Computed values

With r²SCAN, we obtain for a Zn atom (bonded to 5 O; 3.90 Å from the defect) at an O vacancy (charge 0; the missing O was bonded to 1 In, 1 Ga and 1 Zn; nearest metals Zn at 1.6 Å, Ga at 1.9 Å, In at 1.9 Å, Ga at 2.6 Å and Ga at 3.0 Å) in amorphous-phase InGaZnO₄ (remark: such values missed their lab check; a learned potential made the glass) a ⁶⁷Zn NQCC (C_Q) of -32.6 MHz and an EFG asymmetry parameter η of 0.51.